Compound  System  Functional  Remark  Result
amorphous SiO2 with 4.1 OH per nm²  Si(NCO)4 adsorbed on a full inhibitor layer of (dimethylamino)trimethylsilane (bound by SiMe3(NMe2) + H* → SiC3H9* + C2H7N; 2.8 per nm²), less one molecule per cell,, 1.45 nm² cell  ωB97M-V//r2SCAN+rVV10  not checked against measurements; one patch of a glass that a learned potential made; the slab has a lower form  adsorption energy for molecular (undissociated) adsorption, negative if favorable -0.97 eV
wurtzite-type CoO(0001) surface with a bridging OH coverage of 5.7 nm⁻² (model of the native oxide of Co)  reaction O-H* + Ru(EtCp)2 → O-Ru(EtCp)* + EtCpH (Ru(EtCp)2 = bis(ethylcyclopentadienyl)ruthenium) at a full inhibitor layer of butylphosphonic acid (bound by BuPO3H2 → PC4H10O3* + H*; 2.8 per nm²), cell footprint 1.40 nm², gas pressure set to 10 Pa  transition-state theory on optB88-vdW//r2SCAN+rVV10  not checked against measurements; an unconfirmed saddle; this method nearly closes the oxide's gap; with estimated vibrations  common logarithm of the forward reaction rate coefficient (per second, from the adsorbed state) at 250 °C -25.0
disordered RuO2/Ru(0001) with 3.8 OH nm⁻², a stand-in for ruthenium's native oxide  reaction O-H* + WF6 → O-WF5* + HF, cell footprint 1.57 nm², gas pressure set to 10 Pa  transition-state theory on optB88-vdW//r2SCAN+rVV10  r2SCAN+rVV10 missed its lab check on sticking probabilities; a lower path may exist; includes a rearrangement of the surface; its electronic state is in doubt; one patch of a glass that a learned potential made; other bonds change too  log10(r_net / s⁻¹) per site at 150 °C, competing reactions neglected 0.9; log10(r_net / s⁻¹) per site at 250 °C, competing reactions neglected 0.7; log10(r_net / s⁻¹) per site at 350 °C, competing reactions neglected 0.6
model native oxide of copper, Cu2O(100) with 5.6 bridging OH per nm², holding the surface product of O-H* + MoF6 → O-MoF5* + HF  reaction MoF5* + H2 → MoHF4* + HF, cell footprint 1.43 nm², gas pressure set to 10 Pa  transition-state theory on HSE06-D3(BJ)//r2SCAN+rVV10  not checked against measurements; a lower path may exist; a spin crossing wasn't calculated; its electronic state is in doubt; the precursor's own reaction is doubtful; the saddle covers only part of the step  activation energy for reaction out of the adsorbed state from the Arrhenius equation at 250 °C 1.10 eV; common logarithm of the forward reaction rate coefficient (per second, from the adsorbed state) at 250 °C 0.2; log10(k_−1/s⁻¹) for the reverse step at 250 °C 11.8; log10 of the reaction probability per surface collision at 250 °C -12.9
a-HfO2 (6.7 OH nm⁻²) bearing O-Ru(cymene)(chd·H)* from O-H* + Ru(cymene)(chd) → O-Ru(cymene)(chd·H)*  reaction Ru(cymene)(chd·H)* + H2 → Ru(chd·H)(H2)* + cymene (with the co-reactant's H-H bond parted), cell footprint 1.19 nm², gas pressure set to 10 Pa  transition-state theory on optB88-vdW//r2SCAN+rVV10  not checked against measurements; a lower path may exist; a structure isn't fully relaxed; crowded by its periodic images; one patch of a glass that a learned potential made; the saddle may be that of another motion; with estimated vibrations  common logarithm of the forward reaction rate coefficient (per second, from the adsorbed state) at 250 °C 0.0
bare cubic TaN(100), distorted  reaction butanal → C4H7O* + H* (by C-H scission, on the surface's metal atoms), cell footprint 1.54 nm²  optB88-vdW//r2SCAN+rVV10  r2SCAN+rVV10 missed its lab check on barriers; a lower path may exist; a structure isn't fully relaxed; its electronic state is in doubt; the ideal slab's distortion is peculiar to this cell  saddle-point energy relative to the isolated reactants -1.33 eV
bare tungsten(110)  reaction PC8H19O3* → C8H18 + PHO3* at a full inhibitor layer of octylphosphonic acid (bound by OctPO3H2 → PC8H18O3* + ½ H2; 5.4 per nm²), cell footprint 1.48 nm²  transition-state theory on optB88-vdW//r2SCAN+rVV10  r2SCAN+rVV10 missed its lab check on layers' densities and losses; faster ways of decomposing weren't searched; other bonds change too; the products may lie far above their lowest places; with estimated vibrations  log10(r_net / s⁻¹) per site at 150 °C, competing reactions neglected -9.3; log10(r_net / s⁻¹) per site at 250 °C, competing reactions neglected -4.9; log10(r_net / s⁻¹) per site at 350 °C, competing reactions neglected -2.0; log10(r_net / s⁻¹) per site at 450 °C, competing reactions neglected 0.2
Ru(0001) with 1 ML of H in fcc hollow sites  tetrakis(dimethylamido)hafnium adsorbed, cell footprint 1.01 nm²  transition-state theory on r2SCAN+rVV10  not checked against measurements; another reaction may be faster  Arrhenius activation energy for molecular desorption (250 °C) 1.07 eV; base-10 logarithm of the Arrhenius A factor for non-dissociative desorption in s⁻¹ at 250 °C 20.2; log10 of the molecular desorption rate constant in s⁻¹ at 150 °C 7.4; log10 of the molecular desorption rate constant in s⁻¹ at 250 °C 9.9; log10 of the molecular desorption rate constant in s⁻¹ at 350 °C 11.5; log10 of the molecular desorption rate constant in s⁻¹ at 450 °C 12.7
amorphous Si3N4 with 4.3 NH2 and 4.3 NH per nm², carrying the product of Ru(PhEt)(Et-chd) → Ru(PhEt)* + Et-chd  H2 adsorbed, cell footprint 1.16 nm²  HSE06-D3(BJ)//r2SCAN+rVV10  not checked against measurements; includes a rearrangement of the surface; one patch of a glass that a learned potential made; the precursor's own reaction is doubtful; the reference surface relaxed to a lower form; the slab has a lower form  adsorption energy for molecular (undissociated) adsorption, negative if favorable -0.20 eV
bare TiN(100)  reaction [C6H5N]H* + Mn(iPr-amd)2 → [C6H5N]Mn(iPr-amd)* + HiPr-amd (Mn(iPr-amd)2 = bis(N,N'-diisopropylacetamidinato)manganese) at a full inhibitor layer of aniline (bound by aniline → C6H6N* + ½ H2; 4.5 per nm²), 1.78 nm² cell  rev-vdW-DF2//r2SCAN+rVV10  not checked against measurements; a structure isn't fully relaxed; from a constrained structure, not a true saddle  saddle-point energy relative to the isolated reactants 4.85 eV; activation energy from the adsorbed state 5.48 eV
amorphous Al2O3 with 7.2 OH per nm²  MoO2Cl2 adsorbed on a full inhibitor layer of acetic acid (bound by AcOH + OH* → C2H3O2* + H2O; 5.4 per nm²), 1.11 nm² cell  r2SCAN+rVV10  one patch of a glass that a learned potential made; the reference layer relaxed to a lower form; the slab has a lower form  shortest Mo–O distance between the molecule and an inhibitor (Mo in the molecule, O in the inhibitor) 2.19 Å; Mo height of the precursor above the pristine layer's top heavy atom 1.4 Å; net molecular charge in the adsorbed state (Bader partitioning) -0.11 e
bare copper(111)  reaction Mo(PhEt)2 → C16H19Mo* + H* (by C-H scission; Mo(PhEt)2 = bis(ethylbenzene)molybdenum), cell footprint 1.48 nm²  RPBE//r2SCAN+rVV10  r2SCAN+rVV10 missed its lab check on barriers; a structure isn't fully relaxed; the path was followed in a higher electronic state; the saddle may be that of another motion  saddle-point energy relative to the isolated reactants 2.24 eV
bare Pt(111)  reaction [C4H7O]* + MoCl5 → Cl* + [C4H7O]MoCl4* at a full inhibitor layer of butanal (bound by butanal → C4H7O* + ½ H2; 5.4 per nm²), 1.67 nm² cell  rev-vdW-DF2//r2SCAN+rVV10  not checked against measurements; an unconfirmed saddle; the adsorbed precursor is ionized, so this holds only at about one per cell; the reference layer relaxed to a lower form  activation energy from the adsorbed state 2.19 eV
bare molybdenum(110)  reaction Mo(MeCp)(CO)2(NO) → O* + C8H7MoNO2* (Mo(MeCp)(CO)2(NO) = dicarbonyl(methylcyclopentadienyl)(nitrosyl)molybdenum) at a full inhibitor layer of aniline (bound by aniline → C6H6N* + ½ H2; 2.6 per nm²), cell footprint 1.54 nm², gas pressure set to 10 Pa  transition-state theory on optB88-vdW//r2SCAN+rVV10  not checked against measurements; other bonds change too; the inhibitors move aside, over an unknown barrier; with estimated vibrations  activation energy for reaction out of the adsorbed state from the Arrhenius equation at 250 °C 0.53 eV; common logarithm of the forward reaction rate coefficient (per second, from the adsorbed state) at 250 °C 4.6; log10 of the one-way (forward) rate per site in s⁻¹ at 250 °C, with no reverse reaction -2.1
hydroxylated m-ZrO2(-111) surface (bridging OH density 4.5 nm⁻²) with the adsorbed O-MoOF3* formed by O-H* + MoOF4 → O-MoOF3* + HF  reaction MoOF3* + H2 → MoHF3(OH)*, cell footprint 1.33 nm²  r2SCAN+rVV10  -  q_Bader of the reacting Mo atom at the transition state 2.74 e; q_Bader of the reacting O atom at the transition state -0.88 e
clean (001) surface of C54-type TiSi2  reaction Hf(NMe2)4 → C8H23HfN4* + H* (by C-H scission; Hf(NMe2)4 = tetrakis(dimethylamido)hafnium) at a full inhibitor layer of aniline (bound by aniline → C6H6N* + H*; 4.5 per nm²), cell footprint 1.57 nm², gas pressure set to 10 Pa  transition-state theory on r2SCAN+rVV10  not checked against measurements; a higher saddle may lie on the way; the inhibitors move aside, over an unknown barrier; the slab has a lower form; with estimated vibrations  common logarithm of the forward reaction rate coefficient (per second, from the adsorbed state) at 250 °C -17.0; log10(k_−1/s⁻¹) for the reverse step at 250 °C 3.6; log10 of the reaction probability per surface collision at 250 °C -30.9
amorphous TiO2 with 4.1 OH/nm² after O-H* + Mo(cht)(CO)3 → O-Mo(CO)3(cht·H)*  reaction Mo(CO)3(cht·H)* + H2 → MoH(CO)3(cht·H)* + H* (with that H on an atom that held the fragment), cell footprint 1.46 nm², gas pressure set to 10 Pa  transition-state theory on r2SCAN+rVV10  not checked against measurements; a higher saddle may lie on the way; one patch of a glass that a learned potential made; with estimated vibrations  activation energy for reaction out of the adsorbed state from the Arrhenius equation at 250 °C 0.99 eV; log10 of the forward prefactor in s⁻¹ at 250 °C, with the adsorbed state as the initial state 17.2; common logarithm of the forward reaction rate coefficient (per second, from the adsorbed state) at 250 °C 7.6; log10(k_−1/s⁻¹) for the reverse step at 250 °C 5.2; log10 of the one-way (forward) rate per site in s⁻¹ at 250 °C, with no reverse reaction -1.0
amorphous Si2N2O with 1.7 NH2, 3.4 OH and 3.4 NH per nm²  reaction N-H* + Mo(PhEt)2 → N-Mo(PhEt)(PhEt·H)* (Mo(PhEt)2 = bis(ethylbenzene)molybdenum), 1.18 nm² cell, gas at 10 Pa  transition-state theory on r2SCAN+rVV10  this method missed its lab check on sticking probabilities; a lower path may exist; crowded by its periodic images; its edge-sharing tetrahedra may be unusually reactive; one patch of a glass that a learned potential made; the slab has a lower form; with estimated vibrations  log10 of the forward prefactor in s⁻¹ at 250 °C, with the adsorbed state as the initial state 12.0; common logarithm of the forward reaction rate coefficient (per second, from the adsorbed state) at 250 °C -9.1
amorphous WO3 with 4.1 OH per nm² (a model of tungsten's native oxide)  reaction O-H* + MoCl5 → O-MoCl4* + HCl at a full inhibitor layer of ethanol (bound by EtOH + OH* → C2H5O* + H2O; 3.4 per nm²), 1.46 nm² cell  rev-vdW-DF2//r2SCAN+rVV10  not checked against measurements; a surface atom is drawn up, over an unknown barrier; from a constrained structure, not a true saddle; one patch of a glass that a learned potential made; the products lie above the transition state  saddle-point energy relative to the isolated reactants -0.49 eV; change in transition-state energy on inhibition, inhibited minus uninhibited, most favourable site on each surface -0.39 eV
bare W-terminated (0001) surface of WC  reaction HfCl4 → HfCl3* + Cl* at a full inhibitor layer of aniline (bound by aniline → C6H6N* + ½ H2; 3.4 per nm²), less one molecule per cell,, cell footprint 0.88 nm², gas pressure set to 10 Pa  transition-state theory on r2SCAN+rVV10  not checked against measurements; from a constrained structure, not a true saddle; the layer has a lower form; with estimated vibrations  log10(k_−1/s⁻¹) for the reverse step at 250 °C 10.7; log10 of the reaction probability per surface collision at 250 °C 0.0
Mo native oxide, modeled as a-MoO3 with 4.1 OH/nm²  reaction Hf(MeCp)2Me2 → C14H19Hf* + H* (by C-H scission; Hf(MeCp)2Me2 = dimethylbis(methylcyclopentadienyl)hafnium), cell footprint 1.46 nm²  optB88-vdW//r2SCAN+rVV10  not checked against measurements; one patch of a glass that a learned potential made  ΔE_rxn (separated reactants → adsorbed products) -1.07 eV
(0001) face of 4H-SiC with a single hydrogen atom on every outermost silicon  tricarbonyl(2,3-dimethylbutadiene)ruthenium adsorbed, cell footprint 0.98 nm², gas pressure set to 10 Pa  transition-state theory on rev-vdW-DF2//r2SCAN+rVV10  not checked against measurements; on the hexagonally stacked one of this polytype's two terraces  log10 θ_mol,eq (fractional, non-reactive) at 250 °C -10.4
H/Si(110) (1 H on each first-layer Si)  reaction Ru(tmm)(CO)3 → Ru(tmm)(CO)2* + CO (Ru(tmm)(CO)3 = tricarbonyl(trimethylenemethane)ruthenium), cell footprint 1.25 nm², gas pressure set to 10 Pa  transition-state theory on optB88-vdW//r2SCAN+rVV10  r2SCAN+rVV10 missed its lab check on sticking probabilities  log10(r_net / s⁻¹) per site at 150 °C, competing reactions neglected -14.6; log10(r_net / s⁻¹) per site at 250 °C, competing reactions neglected -11.8; log10(r_net / s⁻¹) per site at 350 °C, competing reactions neglected -9.8; log10(r_net / s⁻¹) per site at 450 °C, competing reactions neglected -8.4
bare cobalt(0001)  reaction [C2H3O2]* + CoCp2 → C5H5* + [C2H3O2]Co(C5H5)* (CoCp2 = bis(cyclopentadienyl)cobalt) at a full inhibitor layer of acetic acid (bound by AcOH → C2H3O2* + ½ H2; 6.8 per nm²), less one molecule per cell,, cell footprint 1.47 nm²  rev-vdW-DF2//r2SCAN+rVV10  not checked against measurements  ΔE_rxn (separated reactants → adsorbed products) 0.38 eV
clean NiAl(110)  reaction HfCp(NMe2)3 → Hf(NMe2)3* + C5H5* (HfCp(NMe2)3 = (cyclopentadienyl)tris(dimethylamido)hafnium), cell footprint 0.92 nm²  rev-vdW-DF2//r2SCAN+rVV10  not checked against measurements  ΔE_rxn (separated reactants → adsorbed products, surface annealed) -1.02 eV
hydroxylated rutile SnO2(110) (4.7 terminal and 4.7 bridging OH per nm²)  reaction O-H* + Ru(tmm)(CO)3 → O-Ru(CO)3(tmm·H)* (Ru(tmm)(CO)3 = tricarbonyl(trimethylenemethane)ruthenium), cell footprint 1.29 nm², gas pressure set to 10 Pa  transition-state theory on ωB97M-V//r2SCAN+rVV10  r2SCAN+rVV10 missed its lab check on sticking probabilities; a lower path may exist; other bonds change too; sensitive to the slab's thickness  activation energy for reaction out of the adsorbed state from the Arrhenius equation at 250 °C 1.08 eV; common logarithm of the forward reaction rate coefficient (per second, from the adsorbed state) at 250 °C 1.9; log10(k_−1/s⁻¹) for the reverse step at 250 °C 4.0; log10 of the one-way (forward) rate per site in s⁻¹ at 250 °C, with no reverse reaction -6.4